Calculated properties

Q: What does r²SCAN give for interstitial O near the interface of amorphous HfO2 on amorphous In2O3 (2.4 Å into the amorphous HfO2 from interface 1, bonded to 1 Hf + 2 O at charge +2, bonded to 2 Hf + 2 In at charge -2) (remark: one site in one model; a metastable level in HSE06; the glass itself may hold the carrier; the defect moves or rebonds away from this site; the same calculation in HSE06 missed its lab check)?
A: The -1/-2 CTL referenced to the VBM of amorphous In2O3 is 0.40 eV.